Computed values

Sr2BiSbO2S3 (No. 2) (P-1 order with 80% unlike pairs) was studied in HSE, where its calculated band-gap energy equals 1.78 eV. Within HSE06@PBE, Tl3SeO4F (No. 140) is found to have a calculated band-gap energy of 4.09 eV. ScYAsSb (R3m) was studied in r²SCAN, where its B0 equals 75 GPa. Hf3Pt (Pm-3n) was studied in GGA-PBEsol, where its E_f equals -0.56 eV/atom.